According to EAM (force field), ordered Zr<sub>0.5</sub>Ti<sub>0.5</sub>CoNi<sub>6</sub> (space group I4/mmm, tetragonal) has a volume of 11.7 Å³/atom.

According to PET-OMat-S (machine-learned potential), Si on the Al site (SiAl) in Co<sub>2</sub>AlGe (space group Fm-3m, cubic) (substituted fraction x = 1/8) has a substitution energy of 0.44 eV.

In the lab, bulk TlCl (CsCl structure, Pm-3m) shows a band gap of 3.25 eV (4.2 K, indirect, X6+ to R6-). According to DFT-HSE06, a (110) slab of thallium chloride (space group Fm-3m, cubic) (11.2 Å thick film) has a theoretical band gap of 3.01 eV.

At the HSE12+SOC level, a (11-20) slab of Ba<sub>2</sub>PI (space group R-3m, rhombohedral) (9.4 Å thick film) shows a theoretical band gap of 2.07 eV.

According to PET-OMat-S (machine-learned potential), a neutral Ni-on-Cu antisite (next to 12 Cu and 1 Ni) in NiAg2Cu4 (space group I4mm) (35-atom cell, from the pure elements) has a formation energy of 0.05 eV.

At the BEEF-vdW level, SrPtSbAs (space group Amm2) (remark: doubtful: it includes the strain energy of another functional's geometry) shows a formation energy of -0.72 eV/atom.

According to DFT-HSE06, the (100) surface of InGa5N6 (space group C2) (14.6 Å film) has a mean distance to the nearest neighbour of 1.933 Å, a distance between the film's outermost nuclei of 13.23 Å and a shortest distance between two atoms of 1.844 Å.

At the DFT-PBEsol level, a (100) slab of Ta<sub>3</sub>NbV (space group C2/m, monoclinic) (13.2 Å thick film) shows a work function of 3.82 eV.